Calculated properties

Calculations on SiCl$_{4}$ adsorbed on amorphous HfO$_{2}$ (F: 6.7 nm⁻²) (molecular adsorbate, areal density 0.84 nm⁻²) with ωB97M-V//r2SCAN+rVV10 (remark: not checked against measurements; one small patch, and a learned potential made the glass; the surface is metastable, as it has a lower form; at best metastable, as a reacted form is lower in r2SCAN+rVV10) yield an adsorption energy (negative if bound) of -0.83 eV.

Calculations on SiF$_{4}$ adsorbed on the hydroxylated α-Al$_{2}$O$_{3}$ (0001) surface (15.3 bridging OH nm⁻²) (molecular adsorbate, areal density 0.73 nm⁻²) with r2SCAN+rVV10 (remark: not checked against measurements; a bond of the surface opens) yield an adsorption energy (negative if bound) of -0.79 eV.

Calculations on CF$_{4}$(ads) on a-SiO$_{2}$, OH site density 4.1 /nm² (molecular adsorbate, areal density 0.69 nm⁻²) with r2SCAN+rVV10 (remark: this method missed its lab check; one small patch, and a learned potential made the glass; the surface is metastable, as it has a lower form) yield an adsorption energy (negative if bound) of -0.36 eV.

Calculations on H2O adsorbed on Si(100)-(2×1), with one H on each dimer atom (coverage 0.85 per nm², intact) with CCSD(T)-corrected RPA+rSE//r2SCAN+rVV10 (remark: not checked against measurements) yield an adsorption energy (negative if bound) of -0.21 eV.

With RPBE//rev-vdW-DF2, we obtain for Al(CH3)ClF adsorbed on Al-terminated Al3Ti(110) (remark: the same calculation in rev-vdW-DF2 missed its lab check) an adsorption energy (negative if bound) of -1.06 eV and a formation energy (against Al(s), CH4(g), HCl(g), HF(g) and H2(g)) of -2.72 eV.

With r2SCAN+rVV10//rev-vdW-DF2, we obtain for CO/Ir(111) (remark: the same calculation in rev-vdW-DF2 missed its lab check) an adsorption energy (negative if bound) of -2.43 eV and a formation energy (against CH4(g), H2O(g) and H2(g)) of 0.64 eV.

With vdW-DF2, we obtain for butanal adsorbed on bare Co(0001) (molecular adsorbate, areal density 1.19 nm⁻²) (remark: the same calculation in r2SCAN+rVV10 missed its lab check) an adsorption energy (negative if bound) of -0.47 eV.

With RPBE-D3//r2SCAN+rVV10, we obtain for SiH4 adsorbed on bare Si0.5Ge0.5(100), with buckled dimers (p(2×2)) (coverage 0.82 per nm², intact) (remark: the same calculation in r2SCAN+rVV10 missed its lab check; one random arrangement of the alloy) an adsorption energy (negative if bound) of -0.24 eV.

Calculations on HI adsorbed on TiN(111), with a full layer of NH in the places of the next N (coverage 1.08 per nm², intact) with r2SCAN+rVV10 (remark: not checked against measurements; an idealized termination; at best metastable, as a reacted form is lower in r2SCAN+rVV10) yield an adsorption energy (negative if bound) of -0.36 eV.

Calculations on TiCl$_{4}$/Mo(110), clean surface (molecular adsorbate, areal density 0.89 nm⁻²) with r2SCAN+rVV10 (remark: this method missed its lab check; partly dissociated, with a bond stretched by over 18%; at best metastable, as a reacted form is lower in r2SCAN+rVV10) yield an adsorption energy (negative if bound) of -3.96 eV.

With optB88-vdW//rev-vdW-DF2, we obtain for atomic I adsorbed on Ru(0001) precovered with 7.9 Cl per nm² (1.02 nm² cell) (remark: the same calculation in rev-vdW-DF2 missed its lab check on clean surfaces) an adsorption energy (negative if bound) of -1.94 eV and a change in adsorption energy from the clean surface (positive if weaker) of 1.66 eV.

Calculations on NO adsorbed on β-Si3N4(0001) with 6.0 F and 6.0 NH per nm² (coverage 0.67 per nm², intact) with ωB97M-V//r2SCAN+rVV10 (remark: not checked against measurements) yield an adsorption energy (negative if bound) of -0.19 eV.

With r2SCAN+rVV10, we obtain for EtOH adsorbed on W(110), with half a layer of O in threefold hollows (2×1) (molecular adsorbate, areal density 0.88 nm⁻²) (remark: not checked against measurements) an adsorption energy (negative if bound) of -1.03 eV.

With r2SCAN+rVV10, we obtain for MeOH adsorbed on bare rutile SnO2(110) (molecular adsorbate, areal density 0.78 nm⁻²) (remark: depends on the slab's thickness) an adsorption energy (negative if bound) of -1.91 eV.

With r2SCAN+rVV10, we obtain for HI adsorbed on hydroxylated monoclinic ZrO2(-111), with 4.5 bridging OH per nm² (coverage 0.75 per nm², intact) (remark: not checked against measurements; at best metastable, as a reacted form is lower in r2SCAN+rVV10) an adsorption energy (negative if bound) of -0.49 eV.

With rev-vdW-DF2//r2SCAN+rVV10, we obtain for H$_{2}$O on 4H-polytype SiC(0001) whose top Si atoms each carry one H (molecular adsorbate, areal density 1.02 nm⁻²) (remark: not checked against measurements) an adsorption energy (negative if bound) of -0.09 eV.

With r2SCAN+rVV10, we obtain for OH adsorbed on chlorinated rutile TiO2(110), with 2.6 terminal Cl and 2.6 bridging Cl per nm² (coverage 0.87 per nm², intact) (remark: not checked against measurements; depends on the slab's thickness; a bond of the surface opens) an adsorption energy (negative if bound) of -2.39 eV.

With RPBE, we obtain for atomic N adsorbed on bare CoSi2(111), ending in a Si-Co-Si trilayer (coverage 0.91 per nm²) (remark: not checked against measurements; a bond of the surface opens) an adsorption energy (negative if bound) of -4.98 eV and an adsorption energy (against half a free N2 molecule) of 0.09 eV.

Calculations on the GaN(10$\bar{1}$0) surface bearing one OH per topmost Ga and one H per topmost N plus adsorbed atomic oxygen (adsorbate surface density 1.01 × 10¹⁸ m⁻²) with HSE06-D3//r2SCAN+rVV10 (remark: not checked against measurements; a bond of the surface opens) yield an adsorption energy (negative if bound) of -2.09 eV and an adsorption energy (against half a free O2 molecule) of 0.63 eV.

With rev-vdW-DF2, we obtain for vtms adsorbed on Al-terminated θ-CuAl2(001) (vtms: vinyltrimethylsilane, SiC5H12) (remark: this method missed its lab check) an adsorption energy (negative if bound) of -1.48 eV and a formation energy (against CH4(g), SiH4(g) and H2(g)) of 1.66 eV.

Calculations on NH3 adsorbed on Al-terminated RuAl(100) with RPBE//rev-vdW-DF2 (remark: the same calculation in rev-vdW-DF2 missed its lab check) yield an adsorption energy (negative if bound) of -0.57 eV.

With r2SCAN+rVV10, we obtain for atomic N adsorbed on bare InP(110) (coverage 0.68 per nm²) (remark: this method missed its lab check; a bond of the surface opens) an adsorption energy (negative if bound) of -3.27 eV and an adsorption energy (against half a free N2 molecule) of 1.53 eV.

With r2SCAN+rVV10, we obtain for MeNH2 adsorbed on bare NiSi(010), in the setting Pnma, whose b is the shortest axis (molecular adsorbate, areal density 0.89 nm⁻²) (remark: not checked against measurements; the thin slab distorts; the surface is metastable, as it has a lower form) an adsorption energy (negative if bound) of -1.64 eV.

Calculations on HCl(ads) on diamond(111) with one C–H bond per topmost C atom (molecular adsorbate, areal density 1.14 nm⁻²) with RPA@PBEsol//r2SCAN+rVV10 (remark: not checked against measurements) yield an adsorption energy (negative if bound) of -0.07 eV.